Simulation summary

r2SCAN+U predicts that Br6 Cs1 Np1 Rb1 [P-31c, trigonal] has a modulus of the Np atomic spin moment with SO coupling of 2.84 Bohr magnetons and a net spin moment μS from a spin-orbit calculation of 2.88 μB per formula unit.
r2SCAN+U+rVV10 predicts that Cl8 H2 Mn1 Pb1 [C2/m, monoclinic] has a modulus of the Mn atomic spin moment with SO coupling of 3.11 Bohr magnetons.
r2SCAN+rVV10 gives Bi2 Cs2 Se6 U1 [C2/m, monoclinic] a modulus of the U atomic spin moment with SO coupling of 1.85 Bohr magnetons.
r2SCAN+rVV10 predicts that Co2Te2BrCl [Pmm2] has a modulus of the Co atomic spin moment with SO coupling of 0.52 Bohr magnetons.
r2SCAN+U+rVV10 predicts that Cl6 Co1 Ir1 Tl1 [C2, monoclinic] has a modulus of the Co atomic spin moment with SO coupling of 2.67 Bohr magnetons.
r2SCAN+rVV10 gives Ag2 Cl9 Pu1 Rb3 [C2/m, monoclinic] a modulus of the Pu atomic spin moment with SO coupling of 3.91 Bohr magnetons.
DFT-r2SCAN gives Ca1 Co1 Ir1 P2 [I-4m2, tetragonal] a modulus of the Co atomic spin moment with SO coupling of 1.13 Bohr magnetons.
r2SCAN+rVV10 predicts that Br6 Cs2 Na1 Yb1 [Fm-3m, cubic] has a modulus of the Yb atomic spin moment with SO coupling of 0.75 Bohr magnetons.